Task: estimate the DFT (r2SCAN) result for CsScS$_2$ [No. 166].
Answer: calculated E$_{gap}$ 2.0 eV

Task: estimate the hybrid DFT (HSE06) result for Ge$_2$SiC [No. 115] (external pressure of 6 GPa).
Answer: calculated E$_{gap}$ 0.0 eV

Task: estimate the hybrid DFT (HSE06) result for Ba$_2$SnTe$_3$ [No. 164].
Answer: calculated E$_{gap}$ 1.9 eV

Q: What does DD-PBE0 give for La$_2$H$_2$ClI$_3$ [No. 156]?
A: The calculated E$_{gap}$ is 4.8 eV.

Task: estimate the RS-DDH result for N$_2$S$_3$O$_2$ [No. 15] (external pressure of 6 GPa).
Answer: calculated E$_{gap}$ 2.1 eV

Q: What does evGW0@r2SCAN give for spinel cadmium aluminate?
A: The calculated E$_{gap}$ is 5.2 eV.

Task: estimate the hybrid DFT (HSE06) result for ordered In$_{0.5}$Al$_{0.5}$Se [No. 62].
Answer: calculated E$_{gap}$ 1.3 eV

Task: estimate the hybrid DFT (HSE06) result for MgAg$_3$ [No. 194] (lattice parameters set to PdAg$_3$ values).
Answer: calculated E$_{gap}$ 0.0 eV